Calculated properties

Crystal	Space group	System	Functional	Remark	Result
WSi2	I4/mmm	Sn migration by the interstitial mechanism	RPBE on r²SCAN geometries	not checked against measurements; may not be converged with the cell's size; a lower, disordered structure isn't counted	E_sol of Sn at the highest saddle point (μ_Sn = E_bulk) 10.62 eV
tetragonal tantalum (Ta)	#136	interstitial silicon (Si_i) diffusion	RPBE on r²SCAN geometries	not checked against measurements	E_sol of Si at the highest saddle point (μ_Si = E_bulk) 2.23 eV
tetragonal molybdenum disilicide (MoSi2)	#139	interstitial ruthenium (Ru_i) diffusion	RPBE on r²SCAN geometries	not checked against measurements; may not be converged with the cell's size	E_sol of Ru at the highest saddle point (μ_Ru = E_bulk) 7.16 eV
hexagonal hafnium (Hf)	#194	interstitial cobalt (Co_i) diffusion	optB86b-vdW on r²SCAN geometries	not checked against measurements; a lower path may be missing	E_sol of Co at the highest saddle point (μ_Co = E_bulk) 1.40 eV
hexagonal zirconium diboride (ZrB2)	#191	interstitial nickel (Ni_i) diffusion	RPBE on r²SCAN geometries	not checked against measurements; may not be converged with the cell's size	E_sol of Ni at the highest saddle point (μ_Ni = E_bulk) 7.34 eV
hexagonal zirconium (Zr)	#194	interstitial ruthenium (Ru_i) diffusion	PBEsol on r²SCAN geometries	not checked against measurements	E_sol of Ru at the highest saddle point (μ_Ru = E_bulk) 1.12 eV
cubic tungsten (W)	#223	interstitial cobalt (Co_i) diffusion	PBEsol on r²SCAN geometries	not checked against measurements	E_sol of Co at the highest saddle point (μ_Co = E_bulk) 5.10 eV
TiB2	P6/mmm	Ni migration by the interstitial mechanism	PBEsol on r²SCAN geometries	not checked against measurements; may not be converged with the cell's size	E_sol of Ni at the highest saddle point (μ_Ni = E_bulk) 7.31 eV
cubic niobium (Nb)	#229	interstitial silicon (Si_i) diffusion	optB86b-vdW on r²SCAN geometries	not checked against measurements	E_sol of Si at the highest saddle point (μ_Si = E_bulk) 1.99 eV